Computed values

At the HISS level, BeCdSeTe (space group Pmm2) (+0.5% biaxial strain in the (100) plane) (remark: without LO-TO splitting) shows an ω_max(Γ) of 474 1/cm.